First-principles data

Formula, Symmetry, Functional, Result
In2Sn2Bi intermetallic, I4/mmm, r2SCAN+rVV10, density of states at the Fermi level with spin-orbit coupling 0.49 per eV per atom
BaAg2SiTe3Se, Cm, r2SCAN + spin-orbit coupling, VB spin splitting 3 meV; coefficient α of the SOC-induced valence-band spin splitting 0.20 eV Å; conduction-electron spin splitting 2 meV; spin-splitting parameter α of the conduction band 0.16 eV Å
SrAg7Al5, Imm2, r²SCAN, density of states at the Fermi energy 0.28 per eV per atom
Ca3Ni4Al7 intermetallic, C2/m, r²SCAN, "ε″ (interband, 0.5 eV) 86; ε″ (interband, 0.75 eV) 62; ε″ (interband, 1 eV) 48; ε″ (interband, 1.25 eV) 31; ε″ (interband, 1.5 eV) 24; ε″ (interband, 2 eV) 18"
lithium protactinium uranium oxide (LiPa2UO8), F222, r²SCAN, E_form -3.58 eV atom⁻¹
Mg2SnGeN4, Pmn21, r²SCAN, elastic constant C11 292 GPa; elastic constant C12 93.9 GPa; elastic constant C13 77.1 GPa; elastic constant C22 260 GPa; elastic constant C23 89.7 GPa; elastic constant C33 260 GPa
Y3Cu4Al7, C2/m, r²SCAN, density of states at the Fermi energy 0.36 per eV per atom
Ag2InAsSe4, P1, r2SCAN+rVV10 shifted to the HSE06 gap, calculated absorption threshold measured from the band-gap energy 0.31 eV; direct absorption edge (α = 10 μm⁻¹) 1.54 eV; direct optical absorption coefficient α at λ = 589 nm 21 per μm; photovoltaic efficiency limit of a 0.5 μm film from direct optical transitions 19.3 %